{"compound": "InGaZnO4 (R3m) containing 1.4×10²¹ cm⁻³ of Sb_Zn defects (11.1% of Zn sites)", "system": "crystal with Ga and Zn in separate layers, periodic array of neutral dopants, at the undoped r2SCAN lattice, site symmetry m, no spin-orbit coupling", "method": "HSE06 on r2SCAN geometries", "remark": "not checked against measurements; another form is close in energy, and other methods may prefer it; one dopant per cell can't show mixed charge states", "free electrons per dopant": 1}
{"compound": "bulk BAs (F-43m) in which Sn substitutes for 6.25% of the B (N_Sn = 2.3×10²¹ cm⁻³)", "system": "periodic array of neutral dopants, at the undoped r2SCAN lattice, no spin-orbit coupling", "method": "LAK on r2SCAN geometries", "remark": "not checked against measurements", "free electrons per dopant": 1}